{"compound": "SnCdP2", "space_group": "P-4m2, No. 115", "method": "PBEsol", "C44 [GPa]": 39.25, "Poisson's ratio (Voigt–Reuss–Hill average)": 0.304, "longitudinal sound velocity v_l (polycrystalline) [km/s]": 4.627, "aggregate shear-wave velocity V_S [km/s]": 2.453, "Debye characteristic temperature from elastic data [K]": 278.8, "lab value": "SnCdP2 (chalcopyrite, I-42d): Debye temperature = 264 K"}
{"compound": "Co10MoTa", "space_group": "R-3, No. 148", "method": "SevenNet-l3i5 (machine-learned potential)", "C44 [GPa]": 57.75, "Poisson's ratio (Voigt–Reuss–Hill average)": 0.362, "longitudinal sound velocity v_l (polycrystalline) [km/s]": 5.311, "aggregate shear-wave velocity V_S [km/s]": 2.471, "Debye characteristic temperature from elastic data [K]": 365.7}
{"compound": "Ti8Fe3Ag", "space_group": "P4/mmm", "method": "PET-OMat-S (machine-learned potential)", "C44 [GPa]": 56.50, "Poisson's ratio (Voigt–Reuss–Hill average)": 0.302, "longitudinal sound velocity v_l (polycrystalline) [km/s]": 5.930, "aggregate shear-wave velocity V_S [km/s]": 3.157, "Debye characteristic temperature from elastic data [K]": 426.1}
{"compound": "C4H12Br2CuN20", "space_group": "P4nc", "system": "on the lattice of C4H12Cl2CuN20", "method": "rVV10", "C44 [GPa]": 8.53, "maximum local spin moment [μ_B]": 0.635, "Poisson's ratio (Voigt–Reuss–Hill average)": 0.357, "longitudinal sound velocity v_l (polycrystalline) [km/s]": 4.269, "aggregate shear-wave velocity V_S [km/s]": 2.012, "Debye characteristic temperature from elastic data [K]": 311.9}
{"compound": "Ni2CoTiGe2", "space_group": "P4mm, No. 99", "method": "PET-OMat-S (machine-learned potential)", "C44 [GPa]": 24.81, "Poisson's ratio (Voigt–Reuss–Hill average)": 0.373, "longitudinal sound velocity v_l (polycrystalline) [km/s]": 5.037, "aggregate shear-wave velocity V_S [km/s]": 2.269, "Debye characteristic temperature from elastic data [K]": 320.8}
{"compound": "Pt4ErSr2Si3", "space_group": "P-4m2, No. 115", "method": "PET-OMat-S (machine-learned potential)", "C44 [GPa]": 33.66, "Poisson's ratio (Voigt–Reuss–Hill average)": 0.380, "longitudinal sound velocity v_l (polycrystalline) [km/s]": 3.702, "aggregate shear-wave velocity V_S [km/s]": 1.629, "Debye characteristic temperature from elastic data [K]": 200.7}
{"compound": "Cs2SiH6", "space_group": "Fm-3m", "method": "GAM", "C44 [GPa]": 7.81, "Poisson's ratio (Voigt–Reuss–Hill average)": 0.287, "longitudinal sound velocity v_l (polycrystalline) [km/s]": 2.969, "aggregate shear-wave velocity V_S [km/s]": 1.623, "Debye characteristic temperature from elastic data [K]": 204.6}
{"compound": "Al2MgP2", "space_group": "P6_3/mmc, No. 194", "system": "on the lattice of MgIn2P2", "method": "r2SCAN", "C44 [GPa]": 16.61, "Poisson's ratio (Voigt–Reuss–Hill average)": 0.225, "longitudinal sound velocity v_l (polycrystalline) [km/s]": 5.913, "aggregate shear-wave velocity V_S [km/s]": 3.524, "Debye characteristic temperature from elastic data [K]": 409.7}